Task: estimate the r2SCAN result for InPb3Bi (P21/m).
Answer: ρ(300 K) for 8 nm × 8 nm wire from r2SCAN 92.4 μΩ cm